Computed values

formula, space group, theory, remark, mixing energy relative to Ga2AlN2P and In2AlN2P in the Imm2 structure [meV/atom]
monoclinic InGaAlN2P, "C2, #5", HSE06, doubtful: it includes the strain energy of another functional's geometry, 4.446